Calculated properties

* bare Ru(0001), HfCl4 adsorbed on a full inhibitor layer of (dimethylamino)dimethyl(3,3,3-trifluoropropyl)silane (bound by SiMe2(C2H4CF3)(NMe2) → SiC7H15NF3* + ½ H2; 1.9 per nm²), less one molecule per cell,, 1.57 nm² cell: optB88-vdW//r²SCAN+rVV10 (remark: not checked against measurements) molecular adsorption energy (negative if bound) -2.74 eV
* methylated amorphous SiO2 (a model of SiOCH), with 2.8 Si-CH3 and 1.4 OH per nm², carrying the product of O-H* + CoCp2 → O-Co(C5H5)* + CpH, H2 adsorbed, 1.45 nm² cell: r²SCAN+rVV10 (remark: not checked against measurements; one patch of a glass that a learned potential made; the precursor's own reaction is doubtful; the slab may have a lower form) molecular adsorption energy (negative if bound) -0.33 eV
* amorphous HfO2 bearing 6.7 fluorine atoms per square nanometer, MoO2Cl2 adsorbed on a full inhibitor layer of butanethiol (bound by BuSH + F* → C4H9S* + HF; 4.2 per nm²), 1.19 nm² cell: rev-vdW-DF2//r²SCAN+rVV10 (remark: not checked against measurements; one patch of a glass that a learned potential made; the slab has a lower form) molecular adsorption energy (negative if bound) -0.85 eV
* TiN(100) (clean surface), tris(methylcyclopentadienyl)yttrium adsorbed on a full inhibitor layer of butanethiol (bound by BuSH → C4H9S* + ½ H2; 5.6 per nm²), 1.78 nm² cell: optB88-vdW//r²SCAN+rVV10 (remark: not checked against measurements; its electronic state is in doubt; the reference layer relaxed to a lower form) molecular adsorption energy (negative if bound) -0.76 eV
* amorphous WO3 with 4.1 OH per nm² (a model of tungsten's native oxide), H2 adsorbed on a full inhibitor layer of trimethoxy(propyl)silane (bound by Si(nPr)(OMe)3 + H* → SiC5H13O2* + CH4O; 2.0 per nm²), 1.46 nm² cell: optB88-vdW//r²SCAN+rVV10 (remark: r2SCAN+rVV10 missed its lab check on layers' densities and losses; one patch of a glass that a learned potential made) molecular adsorption energy (negative if bound) -0.09 eV
* amorphous Al2O3 with 7.2 OH/nm², bis(acetylacetonato)dioxomolybdenum adsorbed on a full inhibitor layer of acetic acid (bound by AcOH + OH* → C2H3O2* + H2O; 5.4 per nm²), 1.11 nm² cell: r²SCAN+rVV10 (remark: not checked against measurements; crowded by its periodic images; one patch of a glass that a learned potential made; the reference layer relaxed to a lower form; the slab has a lower form) molecular adsorption energy (negative if bound) -0.99 eV
* clean (111) face of CoSi2 exposing a Si-Co-Si triple layer, RuO4 adsorbed, 1.10 nm² cell: optB88-vdW//r²SCAN+rVV10 (remark: not checked against measurements) molecular adsorption energy (negative if bound) -5.12 eV
* Cu2O(100) surface bearing 5.6 bridging OH groups per nm², representing the native oxide of copper, HfCl4 adsorbed on a full inhibitor layer of acetic acid (bound by AcOH + OH* → C2H3O2* + H2O; 5.6 per nm²), 1.43 nm² cell: HSE06-D3(BJ)//r²SCAN+rVV10 (remark: not checked against measurements) molecular adsorption energy (negative if bound) -1.96 eV
* bare tungsten(110), MoCl5 adsorbed on a full inhibitor layer of 1,2-ethanedithiol (bound by ethanedithiol → C2H5S2* + ½ H2; 3.4 per nm²), less one molecule per cell,, 1.48 nm² cell: r²SCAN+rVV10 (remark: not checked against measurements; the inhibitors move aside, over an unknown barrier) molecular adsorption energy (negative if bound) -5.71 eV
* bare copper(111), bis(2,4-dimethylpentadienyl)ruthenium adsorbed on a full inhibitor layer of butanethiol (bound by BuSH → C4H9S* + ½ H2; 6.1 per nm²), 1.48 nm² cell: r²SCAN+rVV10 (remark: not checked against measurements) molecular adsorption energy (negative if bound) -0.41 eV
* bare Co(0001), (1-ethyl-1,4-cyclohexadiene)(ethylbenzene)ruthenium adsorbed, 1.47 nm² cell: optB88-vdW//r²SCAN+rVV10 (remark: not checked against measurements; the adsorbed molecule has a nearly broken bond) molecular adsorption energy (negative if bound) -1.86 eV
* amorphous MoO3 with 4.1 OH per nm² (a model of molybdenum's native oxide), tricarbonyl(trimethylenemethane)ruthenium adsorbed on a full inhibitor layer of butanethiol (bound by BuSH + OH* → C4H9S* + H2O; 4.1 per nm²), 1.46 nm² cell: optB88-vdW//r²SCAN+rVV10 (remark: not checked against measurements; one patch of a glass that a learned potential made) molecular adsorption energy (negative if bound) -0.98 eV
* clean (001) surface of C54-type TiSi2, MoCl5 adsorbed on a full inhibitor layer of bis(dimethylamino)dimethylsilane (bound by SiMe2(NMe2)2 → SiC4H12N* + C2H6N*; 1.3 per nm²), 1.57 nm² cell: rev-vdW-DF2//r²SCAN+rVV10 (remark: not checked against measurements; includes a rearrangement of the surface; the inhibitors move aside, over an unknown barrier; the slab has a lower form) molecular adsorption energy (negative if bound) -5.45 eV
* W-terminated WC(0001), bare, tricarbonyl(2,3-dimethylbutadiene)ruthenium adsorbed, 0.88 nm² cell: rev-vdW-DF2//r²SCAN+rVV10 (remark: not checked against measurements) molecular adsorption energy (negative if bound) -5.17 eV
* disordered RuO2 layer on Ru(0001), with 3.8 OH per nm² (a model of ruthenium's native oxide), HfCl4 adsorbed on a full inhibitor layer of pyridine (bound by pyridine → pyridine*; 1.9 per nm²), less one molecule per cell,, 1.57 nm² cell: r²SCAN+rVV10 (remark: not checked against measurements; a better pose may have been missed; one patch of a glass that a learned potential made) molecular adsorption energy (negative if bound) -2.73 eV
* bare molybdenum(110), H2 adsorbed on a full inhibitor layer of pivalic acid (bound by tBuCOOH → C5H9O* + O* + ½ H2; 2.6 per nm²), 1.54 nm² cell: RPBE//r²SCAN+rVV10 (remark: r2SCAN+rVV10 missed its lab check on layers' densities and losses) molecular adsorption energy (negative if bound) 0.08 eV
* Si(100)-(2×1), with one H on each dimer atom, carrying the product of RuO4 → RuO3* + O* (with further changes of bonds, opening one of the surface's Si-Si bonds, with one of its O inserted into a bond of the surface), H2 adsorbed, 1.18 nm² cell: optB88-vdW//r²SCAN+rVV10 (remark: not checked against measurements; the precursor's own reaction is doubtful; the reference surface relaxed to a lower form) molecular adsorption energy (negative if bound) -0.09 eV
* Si0.5Ge0.5(100) whose mixed Si-Ge dimers bear OH on Si and H on Ge, on alternating sides of the row, tetrakis(dimethylamido)hafnium adsorbed on a full inhibitor layer of (dimethylamino)trimethylsilane (bound by SiMe3(NMe2) + H* → SiC3H9* + C2H7N; 3.3 per nm²), 1.22 nm² cell: ωB97M-V//r²SCAN+rVV10 (remark: not checked against measurements; one random arrangement of the alloy) molecular adsorption energy (negative if bound) -0.71 eV
* NH2/NH-terminated amorphous Si3N4 (4.3 NH2/nm², 4.3 NH/nm²), bis(cyclopentadienyl)dihydridomolybdenum adsorbed on a full inhibitor layer of acetic acid (bound by AcOH + NH2* → C2H3O2* + NH3; 4.3 per nm²), 1.16 nm² cell: r²SCAN+rVV10 (remark: not checked against measurements; one patch of a glass that a learned potential made; the slab has a lower form) molecular adsorption energy (negative if bound) -0.84 eV
* hydroxylated rutile SnO2(110), with 4.7 terminal OH and 4.7 bridging OH per nm², HfCl4 adsorbed on a full inhibitor layer of (dimethylamino)trimethylsilane (bound by SiMe3(NMe2) + H* → SiC3H9* + C2H7N; 2.3 per nm²), 1.29 nm² cell: HSE06-D3(BJ)//r²SCAN+rVV10 (remark: not checked against measurements; sensitive to the slab's thickness) molecular adsorption energy (negative if bound) -0.42 eV
* amorphous Ta2O5 with 4.7 OH/nm², MoO2Cl2 adsorbed on a full inhibitor layer of acetylacetone (enol) (bound by Hacac + OH* → C5H7O2* + H2O; 3.1 per nm²), 1.27 nm² cell: r²SCAN+rVV10 (remark: not checked against measurements; one patch of a glass that a learned potential made; the adsorbed precursor has a lower state, perhaps behind a barrier; the slab has a lower form) molecular adsorption energy (negative if bound) -1.02 eV
* bare platinum(111), tetrakis(dimethylamido)hafnium adsorbed on a full inhibitor layer of acetic acid (bound by AcOH → C2H3O2* + ½ H2; 7.2 per nm²), 1.67 nm² cell: optB88-vdW//r²SCAN+rVV10 (remark: not checked against measurements) molecular adsorption energy (negative if bound) -0.73 eV